With SG4, we obtain for LaCaPTe (No. 160) a mean electron effective mass of 0.34 m_e.

With rVV10, we obtain for C2I4O2Pt2 (C2/c) (-0.8% biaxial strain in the (010) plane) (remark: doubtful) a mean electron effective mass of 1.39 m_e.

With r2SCAN, we obtain for LiO (No. 64) a mean electron effective mass of 1.57 m_e.

Calculations on Al5InAs3P3 (No. 156) with PBEsol yield a mean electron effective mass of 0.33 m_e.

With optB88-vdW, we obtain for C10H4F3NO2S (No. 14) (at 4 gigapascals) (remark: doubtful) a mean electron effective mass of 6.99 m_e.

Calculations on YbOCl (No. 166) ([11-20] axis strained by -3%, remaining dimensions unchanged) with r2SCAN+D3(BJ) yield a mean electron effective mass of 1.17 m_e.

Calculations on ZnHgMg2Se3S (No. 8) (at 1.5 gigapascals) with PBEsol yield a mean electron effective mass of 0.13 m_e.

With PBEsol, we obtain for HfBaAsPO8 (No. 8) (under biaxial strain of +0.8% in the (100) plane) (remark: doubtful) a mean electron effective mass of 1.55 m_e.

Calculations on C22H32O4 (No. 2) with r2SCAN+D3(BJ) yield a mean electron effective mass of 1.01 m_e.

Calculations on ordered Rb0.5K0.5P3 (No. 125) with PBEsol (remark: doubtful) yield a mean electron effective mass of 0.66 m_e.

Calculations on ordered Sc0.625Ga0.375N (No. 21) with mBEEF (remark: doubtful) yield a mean electron effective mass of 0.44 m_e.

With HSE12s, we obtain for SnCdPb4S6 (No. 10) (remark: doubtful: the gap is so narrow that the bands may be inverted) a mean electron effective mass of 0.13 m_e.

With LAK, we obtain for BaHTeI (No. 186) a mean electron effective mass of 0.70 m_e.

With LDA+U, we obtain for NiLiO6I (No. 149) a mean electron effective mass of 1.39 m_e.

With r2SCAN, we obtain for CdLi2GeSe2Te2 (No. 42) a mean electron effective mass of 0.27 m_e.

With rev-vdW-DF2, we obtain for TiHfS3Se (No. 6) (cell parameters taken from HfZrS3Se) (remark: doubtful: the gap is so narrow that the bands may be inverted) a mean electron effective mass of 0.68 m_e.

Calculations on PbH3BCl5NSi (No. 11) with HSE06+D3(BJ) yield a mean electron effective mass of 0.86 m_e.

With HSE06, we obtain for SrAg2SiS3Se (P1) a mean electron effective mass of 0.24 m_e.

Experiment gives AlAs (zincblende, F-43m) an electron mass of 0.35 m_e (X minimum). With AM05, we obtain for wurtzite AlAs (No. 186) a mean electron effective mass of 0.30 m_e.

With AM05, we obtain for Pb2HfSrO6 (No. 216) a mean electron effective mass of 0.36 m_e.

With WC, we obtain for Ca2MgS3 (P-3m1) a mean electron effective mass of 0.42 m_e.

Calculations on PdRb2H6 (No. 225) ((001)-plane biaxial strain: +1%, cell clamped out of plane) with r2SCAN (remark: doubtful) yield a mean electron effective mass of 0.70 m_e.

With r2SCAN, we obtain for Pb5Be2S5Se2 (No. 8) a mean electron effective mass of 0.56 m_e.

With rev-vdW-DF2, we obtain for MoW3Te8 (Imm2) (-1% biaxial strain in the (010) plane) (remark: doubtful) a mean electron effective mass of 0.42 m_e.

With vdW-DF3-opt2, we obtain for C7H7IN2O (No. 2) a mean electron effective mass of 2.88 m_e.

Calculations on InYC3N6 (No. 8) with PBEsol yield a mean electron effective mass of 1.49 m_e.

Calculations on dry ice (CO2) (at 2 gigapascals) with v2-sregTM yield a mean electron effective mass of 0.71 m_e.

Calculations on Sn2ScLiO6 (No. 146) with HSE06 yield a mean electron effective mass of 0.40 m_e.

With LDA, we obtain for CSe2 (No. 205) (at 0.5 gigapascals) a mean electron effective mass of 1.31 m_e.

Calculations on Cd4KRbCs2P4 (No. 12) (under biaxial strain of +2% in the (010) plane) with r2SCAN yield a mean electron effective mass of 0.07 m_e.

Experiment gives HgSe (F-43m) at ambient pressure an electron mass of 0.03 m_e (density-of-states). Calculations on cinnabar-type HgSe (at 1 gigapascals) with rev-vdW-DF2 yield a mean electron effective mass of 1.47 m_e.

With HSE06, we obtain for MnZn2PN4 (No. 38) a mean electron effective mass of 0.45 m_e.